Simulation summary

brownmillerite Sr2In2O5 (Ima2), -2.4% biaxial strain in the (100) plane | r2SCAN meta-GGA | E_strain 9.498 meV atom⁻¹ | mean biaxial stress (tension positive) -4.117 GPa
rhombohedral ordered SrS0.5Se0.5 (R3m) | PET-OMat-S+D3(BJ) (machine-learned potential) | total energy with respect to the P4/mmm structure 74.92 meV atom⁻¹
orthorhombic AgI (silver monoiodide) (Cmme) | r2SCAN+D3(BJ) (remark: doubtful: it relaxed to a cell whose proportions differ from the given one's by over 8%) | frequency of the lowest Γ-point optical mode (negative values denote imaginary frequencies) -32.70 cm-1
rhombohedral InAl4PAs4 (R3m), +1.5% uniaxial strain along [0001], other dimensions held | r2SCAN meta-GGA | ε_s 11
tetragonal ordered Mg0.6Zn0.4Te (I-4m2) | DFT (PBEsol) | formation energy per atom -0.6 eV atom⁻¹
Zr2RuZn2 (I4/mmm) | r2SCAN+D3(BJ) (remark: doubtful: it includes the strain energy of another functional's geometry) | formation energy per atom -0.3 eV atom⁻¹
hexagonal NbW3CN3 (P-6m2) | BEEF-vdW | V/N 11 Å^3/atom
tetragonal Ga2AlBN4 (P-42m), +2.25% shear strain between [100] and [001] | r2SCAN meta-GGA | calculated band gap E_g 3.4 eV
cubic HfHgCu4 (F-43m) | HSE06 hybrid DFT | frequency of the lowest Γ-point optical mode (negative values denote imaginary frequencies) 100.2 cm-1
In4Al2P3As3 (P3m1), at 4 GPa | HSE06 hybrid DFT | calculated smallest direct gap 1.693 eV
hexagonal InCu (P6_3/mmc) | HSE06 hybrid DFT | frequency of the lowest Γ-point optical mode (negative values denote imaginary frequencies) 91.85 cm-1
c-zirconium(IV) oxide | HSE06+BSE | 589 nm refractive index with excitonic contributions included 2.437 [experiment: refractive index 2.1107 (cubic, at 1529.58 nm, 298 K, yttria-stabilised cubic zirconia)]
tetragonal LiCd2GaS4 (I-42m) | PET-OMat-S (machine-learned potential) | elastic tensor component C44 28.29 GPa | Poisson's ratio (Hill) 0.314 | aggregate compressional wave velocity V_P 4.366 km s⁻¹ | shear sound speed (polycrystalline) 2.272 km s⁻¹ | Debye characteristic temperature from elastic data 265.0 K
CuHf3N4 (Pm-3m) | r2SCAN meta-GGA | bulk modulus B_0 276 GPa
trigonal ordered Ga0.25Al0.75As (P-3m1) | HSE06 hybrid DFT | V/N 18 Å^3/atom
tetragonal BaMnSb (P4/nmm) | DFT-LDA (remark: not the ground state) | magnetic moment 1.3 μB per atom
TlSe-type In0.5Ga0.5Te, at 2 GPa | DFT (PBEsol) (remark: doubtful) | frequency of the lowest Γ-point optical mode (negative values denote imaginary frequencies) 12.97 cm-1
monoclinic NaO3 (sodium ozonide) (P2_1), +1% uniaxial strain along [001], other dimensions held | r2SCAN meta-GGA | frequency of the lowest Γ-point optical mode (negative values denote imaginary frequencies) 81.71 cm-1
monoclinic Sc4TiO8 (C2/m), +1.5% biaxial strain in the (010) plane, other dimensions held | r2SCAN meta-GGA | frequency of the lowest Γ-point optical mode (negative values denote imaginary frequencies) -210.7 cm-1 | average electronic part of the relative permittivity 4.429 | orientationally averaged refractive index in the long-wavelength limit 2.104
Cs3AuBr2 (I4/mmm) | WC | calculated band gap E_g 2.8 eV
rhombohedral Pd2NiSn4 (R-3m) | DFT (PBEsol) | elastic tensor component C33 177.1 GPa | elastic tensor component C44 51.98 GPa | Poisson's ratio (Hill) 0.345 | aggregate compressional wave velocity V_P 4.215 km s⁻¹ | shear sound speed (polycrystalline) 2.049 km s⁻¹ | Debye characteristic temperature from elastic data 253.0 K
orthorhombic BaMg2S3 (Immm) | HSE06 hybrid DFT | calculated band gap E_g 2.9 eV
monoclinic K2TeBr3Cl3 (Cm), on the lattice of Rb2TeBr3Cl3 | DFT (PBEsol) | calculated smallest direct gap 2.577 eV
trigonal Sc2InN3 (P-3m1), -0.5% uniaxial strain along [0001] | G0W0+BSE | 589 nm refractive index with excitonic contributions included 3.109
monoclinic La3Ni2Au2 (C2/m) | rev-vdW-DF2 | calculated band gap E_g 0.0 eV
KTlO2 (P-3m1) | r2SCAN meta-GGA | m_h* (harmonic average over directions) 1.177 m_0
trigonal BaIrSiO6 (P312), +2% uniaxial strain along [11-20] | r2SCAN meta-GGA | DOS within ~0.2 eV of E_F 0.202 states/eV per atom | DOS spin polarization near E_F 62.45 % | largest local magnetic moment (spin contribution) 1.257 μB | E_strain 2.745 meV atom⁻¹ | uniaxial stress σ (positive in tension) 3.193 GPa
monoclinic CdMgZnSSe2 (Cc) | PBE0-1/3 | maximum phonon frequency at Γ (simulation cell) 341.2 cm-1 | mixing energy relative to CdZn2SSe2 and CdMg2SSe2 in the Imm2 structure 3.757 meV atom⁻¹
tetragonal ordered Mg0.5Cd0.5Se (P-4m2) | vdW-DF-cx | V/N 27 Å^3/atom
Mg5CdZn2O8 (P4/mmm) | DFT (PBEsol) | Debye characteristic temperature from elastic data 645.9 K
Zr3S2Se4 (R3), -1% uniaxial strain along [0001] | DFT-LDA | calculated smallest direct gap 1.054 eV
trigonal Zr2CN4 (P-3m1) | MACE-MPA-0 (machine-learned potential) | bulk modulus B_0 126 GPa